| crystal | space group | functional | remark | ΔE_mix vs. Cm SrSnS2 and Cm SrSnSe2 [meV atom⁻¹] |
|---|---|---|---|---|
| monoclinic S3SeSn2Sr2 | #8 | AM05 | doubtful: it includes the strain energy of another functional's geometry | -5.001 |